Computed values

1. adsorbate-free Co(0001), surface Co atom (bonded to 9 Co, and to N of the adsorbate; 0.1 Å above the adsorbate-free surface's top heavy atom) beside the adsorbed product of the step NH3 → NH2* + H* (NH3 dissociates at a bond to H), coverage 1.19 per nm²: r2SCAN+rVV10 (remark: the product may have lower forms) shortest bond length Co-Co 2.44 Å, longest bond length Co-Co 2.53 Å, bond length Co-N (to the adsorbate) 1.94 Å